Calculated properties

compound & case & method & remark & result \\
\hline
wurtzite ZnO with Mg on 4.17% of the cation sites & stress-free, one quasi-random Zn46Mg2O48 cell & PBEsol & not checked against measurements & ε$_{11}$^S (static, ⊥ c) 9.68; static dielectric tensor component ε$_{33}$ at fixed strain 10.55 \\
initially bare InP(110), after adsorbing 16.3 Cl per nm² & removal of one surface atom as PCl3(g), 1.47 nm² cell & HSE06//r²SCAN+rVV10 & not checked against measurements; a rebuilt layer, which a real surface needn't reach; an upper bound & removal energy of the most easily removed site found, with surface species providing any ligands 0.24 eV \\